formula	space group	functional	remark	formation energy [eV/atom]
NiPt₂Hf₃Si₃	P3m1	hybrid DFT (HSE06)	doubtful: it includes the strain energy of another functional's geometry	-1.07
SnLa₂SrO₆	R3̄	MACE-MPA-0 (machine-learned potential)	-	-2.93
SnGaPd	R3m	DFT (r2SCAN)	-	-0.17
Fe₄VHf₃	P4/mmm	DFT (PBEsol)	-	-0.28